Task: estimate the HSE06 result for a Ge atom (bonded to 3 Si at 2.39 to 2.48 Å; 2.0 Å from the defect's centre; 7.8 Å into the Si0.5Ge0.5 from the other interface) at a Si vacancy (charge -2; 7.7 Å into the Si0.5Ge0.5 from the interface) in a stack of pseudomorphic Si$_{0.5}$Ge$_{0.5}$/Si(001) (remark: one small model of the interface; not converged with the cell's size).
Answer: q$_{IAO}$(Ge) in the ground state -0.20 e